First-principles data

Ag2MgSnSTe3 [Cc] | HISS | me*: 0.16 m₀
K2CdSiTe4 [Fmm2], +2.25% biaxial strain in the (010) plane, other dimensions held | HSE | computed minimum vertical band gap: 1.524 eV | harmonic average of the effective mass of holes over crystal directions: 0.618 m₀ | strain-induced change in total energy: 4.652 meV/atom | mean in-plane stress (negative in compression): 0.936 GPa